First-principles data

hexagonal WPt5 in No. 189; hybrid DFT (HSE06); density of states within about 0.2 eV of the Fermi level 0.774 states/eV per atom; shear modulus (Hill average) 58.21 GPa; Young's modulus (Hill average) 164.1 GPa; elastic constant C11 432.3 GPa; elastic constant C12 246.0 GPa; elastic constant C13 221.9 GPa
Mg2PdAg in Fm-3m; hybrid DFT (HSE06); density of states within about 0.2 eV of the Fermi level 0.279 states/eV per atom; mean Fermi velocity 12.88 10⁵ m/s
cubic LiAg2Si in No. 225; DFT-PBEsol; density of states within about 0.2 eV of the Fermi level 0.237 states/eV per atom; mean Fermi velocity 11.12 10⁵ m/s; Drude plasma energy (mean over directions) 7.274 eV; resistivity times mean free path, ρλ (mean over directions) 10.50 10⁻¹⁶ Ω m²
trigonal ordered In0.25Ga0.75P0.5Sb0.5 in No. 156, biaxially strained by +1.5% in the (0001) plane; DFT-PBEsol; density of states within about 0.2 eV of the Fermi level 0.050 states/eV per atom; energy relative to the unstrained cell 4.741 meV/atom; mean in-plane stress, positive in tension 1.924 GPa
orthorhombic In2NSb in No. 26; hybrid DFT (HSE06); density of states within about 0.2 eV of the Fermi level 0.140 states/eV per atom
orthorhombic TaPd2 in No. 71; rVV10; density of states within about 0.2 eV of the Fermi level 0.619 states/eV per atom; mean Fermi velocity 4.947 10⁵ m/s
tetragonal NiCu2Sn in No. 123; DFT-PBEsol; density of states within about 0.2 eV of the Fermi level 0.436 states/eV per atom; mean Fermi velocity 7.196 10⁵ m/s; shear modulus (Hill average) 54.08 GPa; Young's modulus (Hill average) 145.0 GPa; elastic constant C11 199.4 GPa; elastic constant C12 142.6 GPa
tetragonal ordered Ti0.5Zr0.5 in No. 139; DFT (LDA); density of states within about 0.2 eV of the Fermi level 1.569 states/eV per atom
tetragonal Ba2Pb2As2O in No. 139; SOGGA; density of states within about 0.2 eV of the Fermi level 0.164 states/eV per atom
cubic MgPtNiAl in No. 216; hybrid DFT (HSE06); density of states within about 0.2 eV of the Fermi level 0.367 states/eV per atom; mean Fermi velocity 8.662 10⁵ m/s; elastic constant C11 138.3 GPa; elastic constant C12 152.7 GPa; elastic constant C44 85.01 GPa
monoclinic PdCu2 in No. 12, under uniaxial strain of +1.2% in the [100] direction; DFT (r2SCAN); density of states within about 0.2 eV of the Fermi level 0.320 states/eV per atom; energy relative to the unstrained cell 0.476 meV/atom; uniaxial stress, positive in tension 1.037 GPa
trigonal Sc3C2 in No. 164, at 15 GPa; DFT-PBEsol; density of states within about 0.2 eV of the Fermi level 0.344 states/eV per atom
CaMg2Au2 in I4/mmm; DFT (r2SCAN); density of states within about 0.2 eV of the Fermi level 0.420 states/eV per atom; Drude plasma energy (mean over directions) 6.103 eV; Drude plasma energy (in the basal plane) 6.039 eV; Drude plasma energy (along c) 6.229 eV; resistivity times mean free path, ρλ (mean over directions) 12.25 10⁻¹⁶ Ω m²; resistivity times mean free path, ρλ (in the basal plane) 12.31 10⁻¹⁶ Ω m²
MgPd2Cu in Fm-3m; DFT (LDA); density of states within about 0.2 eV of the Fermi level 0.175 states/eV per atom; mean Fermi velocity 9.657 10⁵ m/s; shear modulus (Hill average) 58.44 GPa; Young's modulus (Hill average) 156.0 GPa; elastic constant C11 194.2 GPa; elastic constant C12 139.1 GPa
monoclinic ordered Hf0.5Ti0.5NbC2 in No. 10; DFT (LDA); density of states within about 0.2 eV of the Fermi level 0.305 states/eV per atom
tetragonal PtPdNi2Si2 in No. 99, under uniaxial strain of -1.6% in the [001] direction; hybrid DFT (HSE06); density of states within about 0.2 eV of the Fermi level 0.098 states/eV per atom; energy relative to the unstrained cell 3.051 meV/atom; uniaxial stress, positive in tension -4.680 GPa